Calculated properties

[GGA-PBEsol] ZrTi3Si8 in Amm2: cell volume per atom = 14.5 Å³/atom
[GGA-PBE] GeSiO4 in C2221, +1% uniaxial strain along [001]: calculated E_g^dir = 4.417 eV
[r²SCAN] HfTiN in #65 (remark: doubtful: it includes the strain energy of another functional's geometry): E_f = -1.44 eV/atom
[RPBE] Ga5AlP6 in #6: calculated energy gap = 1.71 eV
[RPBE] NaO in #189 (remark: doubtful: it includes the strain energy of another functional's geometry): E_f = -0.93 eV/atom [observed: formation enthalpy = -510.9 kJ/mol for Na2O2, or -1.324 eV/atom (298 K)]
[LDA] Ga2Al2SiO8 in #8, (001) biaxial strain, ε = +0.75%: electron effective mass m* = 0.36 m_0
[GGA-PBEsol] In3Ga2P5 in R3m, -1.5% biaxial strain in the (0001) plane: relative change in the (0001) interplanar spacing = 0.820 %
[r²SCAN] rutile SnO2, (110) biaxial strain, ε = +0.75%: lowest Γ-point phonon frequency excluding acoustic modes (imaginary reported as negative) = 127.0 cm^-1
[GGA-PBEsol] GeSi7C8 in #156: reciprocal of the direction-averaged inverse hole effective mass = 0.622 m_0
[GGA-PBEsol] chalcopyrite CdSiAs2 (remark: doubtful: the k-mesh, or the interpolation on it, may be too coarse): static dielectric constant κ = 16.5
[GGA-PBEsol] Pb3CdSeTe3 in Amm2: electron effective mass m* = 0.21 m_0
[vdW-DF-cx] Sc3GaO6 in #155, ordered R32 structure with 38% unlike-atom pairs (remark: doubtful: it includes the strain energy of another functional's geometry): E_f = -3.34 eV/atom
[rev-vdW-DF2] GePb2C2 in #160: E_f = 0.90 eV/atom
[bond-order (force field)] ZnTe in #216, (001) biaxial strain, ε = +1.6%: lowest Γ-point phonon frequency excluding acoustic modes (imaginary reported as negative) = 235.7 cm^-1
[GGA-PBEsol] InGa2B2P5 in #119, (001) biaxial strain, ε = +1%: energy difference ΔE with respect to the unstrained lattice = 1.707 meV per atom, mean in-plane stress σ_∥ (positive = tensile) = 1.663 GPa
[CHGNet 0.3.0 (machine-learned potential)] GeSi2N4 in R3m, +2.4% uniaxial strain along [1-100], other dimensions held: energy difference ΔE with respect to the unstrained lattice = 6.548 meV per atom, applied uniaxial stress (σ > 0 for tension) = 9.194 GPa
[GGA-PBE] Mo3Ni in #221: calculated energy gap = 0.00 eV
[GGA-PBEsol] Sr3HfTiO7 in #107: electron effective mass m* = 0.65 m_0
[PET-OMat-S (machine-learned potential)] Cr2MnFe in #123: single-crystal elastic constant C44 = 97.71 GPa, Hill-averaged Poisson ratio = 0.294, polycrystalline longitudinal sound velocity = 5.728 km s⁻¹, v_t (polycrystal) = 3.093 km s⁻¹, Debye temperature from elastic constants = 458.4 K
[GGA-PBEsol] MnCo in #221, (111) biaxial strain, ε = -3%: mean density of states in a window of roughly ±0.2 eV centred on E_F = 0.913 states/eV per atom, Fermi-surface average of v_F = 3.006 10⁵ m/s, spin polarization ratio near the Fermi energy = 78.92 %, highest spin moment of any atom = 2.665 μ_B, energy difference ΔE with respect to the unstrained lattice = 30.11 meV per atom, mean in-plane stress σ_∥ (positive = tensile) = -15.03 GPa
[PET-OMAD-S (machine-learned potential)] vacancy-ordered double perovskite Rb2TiCl6 in #225: lowest Γ-point phonon frequency excluding acoustic modes (imaginary reported as negative) = 40.49 cm^-1
[revPBE] B2 AlRu in #221: mean density of states in a window of roughly ±0.2 eV centred on E_F = 0.823 states/eV per atom, Fermi-surface average of v_F = 5.382 10⁵ m/s
[GGA-PBE] Fe2CoPd in #123, (001) biaxial strain, ε = -2.4%: relative change in the (001) interplanar spacing = 3.106 %
[r²SCAN] CdZnS2 in #156: cell volume per atom = 22.3 Å³/atom